## indium pyrosilicate (P21/c, monoclinic)
DFT-HSE06 results
ΔHf: -2.35 eV per atom

## Ge2O3 (R-3, rhombohedral)
r2SCAN+rVV10 results
average volume per atom: 13.2 Å³/atom

## ordered NbAs0.4P0.6 (P-6m2, hexagonal)
DFT-HSE06 results
ΔHf: -1.05 eV per atom

## CdSbO2F (P21/m), +1% biaxial strain in the (100) plane
HSE06+D3(BJ) results
remark: without LO-TO splitting
ω_max(Γ): 686 cm-1

## AlSCl (P3m1), +1% uniaxial strain along [1-100]
HSE06+D3 results
remark: without LO-TO splitting
ω_max(Γ): 588 cm-1

## γ′-Fe3PtN
MACE-MPA-0 (machine-learned potential) results
minimum optical phonon frequency ω_min at the Γ point (imaginary modes negative): 105.9 cm-1

## Y2ZnNi3 (R-3m)
HISS results
computed band gap Eg: 0.00 eV

## CaMgSe2 (P-4m2, tetragonal)
DFT-PBEsol results
average volume per atom: 30.1 Å³/atom